{"compound": "TaTi3C4", "space_group": "Cmmm", "system": "neutral missing Ti atom (site 1 of 2), 32-atom supercell, referenced to the pure elements", "method": "r2SCAN meta-GGA", "remark": "doubtful: the cell's symmetry or starting geometry may have kept it from a lower structure", "defect formation energy [eV]": 8.15}
{"compound": "SnHfNb2S8", "space_group": "P2/m", "system": "neutral missing Nb atom (site 1 of 2), 24-atom supercell, referenced to the pure elements", "method": "r2SCAN+D3(BJ)-ATM", "remark": "doubtful: the cell, or its vacuum, may be too small for this result", "defect formation energy [eV]": 4.84}
{"compound": "In4Al3P4As3", "space_group": "P1", "system": "neutral missing As atom (next to 3 Al and 1 In), 28-atom supercell, referenced to the pure elements", "method": "r2SCAN+D3(BJ)", "remark": "doubtful: it includes the strain energy of another functional's geometry", "defect formation energy [eV]": 4.29}
{"compound": "In2PSb", "space_group": "P1", "system": "neutral antisite Sb on the In sublattice (site 2 of 4), 32-atom supercell, referenced to the pure elements", "method": "r2SCAN meta-GGA", "remark": "doubtful", "defect formation energy [eV]": 1.80}
{"compound": "Pt2S2SeTe", "space_group": "P2/m", "system": "neutral missing Pt atom (next to 4 S and 2 Se), 24-atom supercell, referenced to the pure elements", "method": "HSE06 hybrid DFT", "remark": "doubtful: it includes the strain energy of another functional's geometry", "defect formation energy [eV]": 4.00}
{"compound": "CaPdAu", "space_group": "C2/m", "system": "neutral missing Pd atom, 36-atom supercell, referenced to the pure elements", "method": "r2SCAN+D3(BJ)", "remark": "doubtful: it includes the strain energy of another functional's geometry", "defect formation energy [eV]": 1.90}
{"compound": "Sr3Ni4Ge4", "space_group": "I-43m", "system": "neutral antisite Ge on the Ni sublattice, 33-atom supercell, referenced to the pure elements", "method": "optB86b-vdW", "remark": "doubtful: it includes the strain energy of another functional's geometry", "defect formation energy [eV]": 0.88}
{"compound": "HfZr2V2N5", "space_group": "R-3m", "system": "neutral missing N atom (next to 6 Zr), 40-atom supercell, referenced to the pure elements", "method": "PET-OMat-S (machine-learned potential)", "defect formation energy [eV]": 3.40}
{"compound": "Sr2Pd4Sn3As", "space_group": "P-4m2", "system": "neutral Sn vacancy (4-fold site), 30-atom cell, from the pure elements", "method": "r2SCAN meta-GGA", "defect formation energy [eV]": 0.61}
{"compound": "WMoS3Te", "space_group": "R3m", "system": "neutral Mo interstitial, 24-atom cell, from the pure elements", "method": "r2SCAN+rVV10", "defect formation energy [eV]": 3.36}
{"compound": "BaRuCoO5", "space_group": "C2/c", "system": "neutral missing Ba atom, 32-atom supercell, referenced to the pure elements", "method": "GAM", "remark": "doubtful: it includes the strain energy of another functional's geometry", "defect formation energy [eV]": 5.84}
{"compound": "NbWRu2O8", "space_group": "Pmmm", "system": "neutral missing Ru atom (site 2 of 2), 36-atom supercell, referenced to the pure elements", "method": "DFT (PBEsol)", "defect formation energy [eV]": 1.46}
{"compound": "BaYMn4P4", "space_group": "P4/mmm", "system": "neutral missing P atom (4-fold site), 40-atom supercell, referenced to the pure elements", "method": "HSE06 hybrid DFT", "remark": "doubtful: it includes the strain energy of another functional's geometry", "defect formation energy [eV]": 1.93}
{"compound": "K2ZnO2", "space_group": "Ibam", "system": "neutral interstitial Kr atom, 30-atom supercell, referenced to the pure elements", "method": "r2SCAN+D4", "defect formation energy [eV]": 2.98}
{"compound": "Ti2TaNbC3", "space_group": "R3m", "system": "neutral antisite Ti on the Ta sublattice, 28-atom supercell, referenced to the pure elements", "method": "DFT (PBEsol)", "defect formation energy [eV]": -0.38}
{"compound": "Y5SiSe4", "space_group": "I4/m", "system": "neutral Y vacancy (next to 5 Se and 1 Si), 30-atom cell, from the pure elements", "method": "DFT (PBEsol)", "defect formation energy [eV]": 2.12}
{"compound": "SrPtO3", "space_group": "Cmcm", "system": "neutral Pt vacancy, 30-atom cell, from the pure elements", "method": "HSE06 hybrid DFT", "remark": "doubtful: it includes the strain energy of another functional's geometry", "defect formation energy [eV]": 5.84}
{"compound": "HfVO4", "space_group": "P2/c", "system": "neutral antisite Hf on the vanadium sublattice, 24-atom supercell, referenced to the pure elements", "method": "DFT (PBEsol)", "defect formation energy [eV]": -2.61}
{"compound": "PtNi3O6", "space_group": "R3", "system": "neutral interstitial Cu atom, 40-atom supercell, referenced to the pure elements", "method": "r2SCAN+rVV10", "remark": "doubtful: it includes the strain energy of another functional's geometry", "defect formation energy [eV]": 1.80}
{"compound": "Mg2In5Bi", "space_group": "Pbam", "system": "neutral missing In atom (site 1 of 3), 32-atom supercell, referenced to the pure elements", "method": "SG4", "remark": "doubtful: it includes the strain energy of another functional's geometry", "defect formation energy [eV]": 0.73}
{"compound": "Hf6O", "space_group": "R-3", "system": "neutral missing O atom, O-rich limit, 28-atom supercell", "method": "SevenNet-0 (machine-learned potential)", "defect formation energy [eV]": 5.68}
{"compound": "TiSn3S2Se6", "space_group": "P3m1", "system": "neutral antisite Ti on the Sn sublattice (site 2 of 3), 36-atom supercell, referenced to the pure elements", "method": "r2SCAN+D3(BJ)", "defect formation energy [eV]": -2.05}
{"compound": "InSb3S2Te4", "space_group": "P1", "system": "neutral antisite S on the Te sublattice (next to 1 S, 3 Sb and 2 Te), 30-atom supercell, referenced to the pure elements", "method": "rVV10", "defect formation energy [eV]": -0.37}
{"compound": "TiNi2Al5", "space_group": "I4/mmm", "system": "neutral interstitial C atom, 32-atom supercell, referenced to the pure elements", "method": "AM05", "remark": "doubtful: it includes the strain energy of another functional's geometry", "defect formation energy [eV]": 0.67}